Mg6Ba2Si2Ge (space group Amm2, #38)
functional: PBEsol
cell volume per atom: 25.3 Å^3/atom

Ni4TiS4 (space group I-42m, #121)
functional: MS1
cell volume per atom: 15.6 Å^3/atom